Simulation summary

With WC, we obtain for KInF3 (space group R3) (remark: doubtful) an effective mass of electrons of 0.71 m₀.